Simulation summary

Compound & Symmetry & Case & Functional & Remark & on-site force constant of Pb along the softest direction [eV/Å²] & Intermediate principal value of the onsite force-constant tensor Φ_ii of the lead atom [eV/Å²] & Maximum principal value of the onsite force-constant tensor Φ_ii of the lead atom [eV/Å²] \\
\hline
IGZO & R3m & Pb_{Zn} defect, modeled as ordered, charge state q = +2 & hybrid DFT (HSE06) & its small supercell probably lowers the symmetry & 25.0 & 25.1 & 25.2 \\